Simulation summary

| Formula | System | Theory | Remark | Result |
|---|---|---|---|---|
| GeSe in the amorphous state | one H2O molecule, TS geometry at one supercell's bottleneck, centred 2.62 Å from the nearest atom of the empty host, with a closest H–Se contact of 2.33 Å | r2SCAN+rVV10 | a learned potential made the glass | guest harm. vib. freq. (highest, glass fixed) 3710 cm-1; 2nd highest harmonic normal-mode frequency of the gas species with the glass network fixed 3550 cm-1; harmonic vibrational frequency of the guest's 3rd highest mode with the glass atoms frozen 1590 cm-1; 4th highest harmonic frequency of the guest (host atoms fixed) 410 cm-1; 5th highest harmonic frequency of the guest (host atoms fixed) 360 cm-1; 6th highest harmonic frequency of the guest (host atoms fixed) 280 cm-1 |
| ZnSnO3 in the amorphous state | one H2 molecule, TS geometry at one supercell's bottleneck, centred 1.38 Å from the nearest atom of the empty host, with a closest H–Zn contact of 1.87 Å | r2SCAN+rVV10 | a learned potential made the glass; bonds of the glass change; for the intact gas, which may also react with the glass; the gas reacts beyond the saddle; the energy may include a settling of the glass | guest harm. vib. freq. (highest, glass fixed) 4020 cm-1; 2nd highest harmonic normal-mode frequency of the gas species with the glass network fixed 950 cm-1; harmonic vibrational frequency of the guest's 3rd highest mode with the glass atoms frozen 890 cm-1; 4th highest harmonic frequency of the guest (host atoms fixed) 700 cm-1; 5th highest harmonic frequency of the guest (host atoms fixed) 360 cm-1 |
| BSG oxide with a 4:15 B-to-Si atomic ratio (simulation cell Si30B8O72) | one N2 molecule, static structure, most stable location in one simulation box, center-to-nearest-atom distance in undisturbed glass: 3.4 Å, shortest contact: N···O 3.21 Å | r2SCAN+rVV10 | the glass is a bond-switching model | guest harm. vib. freq. (highest, glass fixed) 2490 cm-1; 2nd highest harmonic normal-mode frequency of the gas species with the glass network fixed 80 cm-1; harmonic vibrational frequency of the guest's 3rd highest mode with the glass atoms frozen 60 cm-1; 4th highest harmonic frequency of the guest (host atoms fixed) 40 cm-1 |
| La2Si2O7 in the amorphous state | one Ne atom, static structure, most stable location in one simulation box, center-to-nearest-atom distance in undisturbed glass: 2.91 Å, shortest contact: Ne···O 2.92 Å | r2SCAN+rVV10 | a learned potential made the glass; a structure isn't fully relaxed | guest harm. vib. freq. (highest, glass fixed) 100 cm-1; 2nd highest harmonic normal-mode frequency of the gas species with the glass network fixed 90 cm-1; harmonic vibrational frequency of the guest's 3rd highest mode with the glass atoms frozen 60 cm-1 |
| GeSe2 in the amorphous state | one Kr atom, static structure, most stable location in one simulation box, center-to-nearest-atom distance in undisturbed glass: 3.64 Å, shortest contact: Kr···Se 3.75 Å | r2SCAN+rVV10 | a learned potential made the glass | guest harm. vib. freq. (highest, glass fixed) 50 cm-1; 2nd highest harmonic normal-mode frequency of the gas species with the glass network fixed 40 cm-1; harmonic vibrational frequency of the guest's 3rd highest mode with the glass atoms frozen 30 cm-1 |
| As2Se3 in the amorphous state | one NH3 molecule, TS geometry at one supercell's bottleneck, centred 2.03 Å from the nearest atom of the empty host, with a closest H–Se contact of 2.57 Å | r2SCAN+rVV10 | a learned potential made the glass; a lower path may be missing | 7th highest harmonic frequency of the guest (host atoms fixed) 360 cm-1; 8th highest harmonic frequency of the guest (host atoms fixed) 280 cm-1; 9th highest harmonic frequency of the guest (host atoms fixed) 230 cm-1; 10th highest harmonic frequency of the guest (host atoms fixed) 200 cm-1; 11th highest harmonic frequency of the guest (host atoms fixed) 120 cm-1 |